First-principles data

HSE06 predicts that In$_{5}$RhLa (P4/mmm) (crystal structure from r2SCAN) has a ballistic-limit conductance per cross-sectional area, current crossing the (001) plane of 0.323 ×10¹⁵ S/m², a ballistic-limit conductance per cross-sectional area, current crossing the (100) plane of 0.403 ×10¹⁵ S/m², a ballistic-limit conductance per cross-sectional area, current crossing the (110) plane of 0.435 ×10¹⁵ S/m², a ballistic-limit conductance per cross-sectional area, current crossing the (101) plane of 0.394 ×10¹⁵ S/m² and a ballistic-limit conductance per cross-sectional area, current crossing the (111) plane of 0.415 ×10¹⁵ S/m². PBEsol predicts that H on O's site in alpha-Ga2O3 (R-3c) (charge +1) has an on-site force constant of H along the softest direction of 2.2 eV/Å², a middle eigenvalue of the on-site force-constant matrix of H of 3.2 eV/Å² and a H self-force constant along the stiffest principal axis of 4.8 eV/Å². r2SCAN with semicore states predicts that a Zn atom (bonded to 5 O at 1.94 to 2.35 Å) in amorphous 5:1:6 indium-gallium-zinc oxide (melt-quench model no. 1, without defects) (remark: such values missed their lab check; a learned potential made the glass) has a C_Q(⁶⁷Zn) of -25.0 MHz. LAK on r2SCAN geometries predicts that an O atom (bonded to 1 In and 2 Ga; to 2 In and 2 Ga without the defect; 3.48 Å from the defect) at an O vacancy holding two H (charge +2; as one H on metal and a hydroxyl; the missing O was bonded to 1 In and 3 Ga; nearest metals Ga at 1.9 Å, Ga at 2.2 Å, Ga at 2.3 Å, In at 2.5 Å and Ga at 3.6 Å) in In-Ga-O in the amorphous phase (In:Ga at. ratio 1:5) (remark: such values missed their lab check; a learned potential made the glass) has a ¹⁷O quadrupolar coupling constant C_Q of 4.92 MHz.